DFT results

r2SCAN+rVV10 predicts that RhC₃O₆ (R-3) (NM calculation) has a mean atomic volume of 14.8 A^3/atom.